First-principles data

HSE06 hybrid DFT run on W on Ga's site near the interface of amorphous SiO2 on amorphous InGaZnO4 (model 2), 2.5 Å into the amorphous InGaZnO4 from interface 1 (remark: one site in one model; shallow levels aren't counted; includes a wider rearrangement of the stack) finished: stable defect charge from VBM to CBM of amorphous InGaZnO₄ = 3 e
HSE06 hybrid DFT run on tin on the gallium site near the interface of a-Al₂O₃ on a-InGaZnO₄, d_int = 0.6 Å (in a-InGaZnO₄, from interface #1) (remark: one site in one model; shallow levels aren't counted) finished: stable defect charge from VBM to CBM of amorphous InGaZnO₄ = 1 e